Calculated properties

Compound; System; Theory; Mean bond length from Ti to the ligand's carboxyl O [Å]; Mean bond length from Ti to oxo [Å]; Mean bond length from Ti to water [Å]; Number of hydrogen bonds donated to the outer waters; Number of hydrogen bonds accepted from the outer waters
[TiO(C2H5NO2)2(H2O)3]²⁺ dissolved in water; "octahedral, singlet, ligand bound by 2 carboxyl O, protonated at amine N ×2; ligand, in any protonation state: glycinate"; B3LYP-D4/C-PCM with 12 explicit outer waters; 2.283; 1.631; 2.053; 7; 3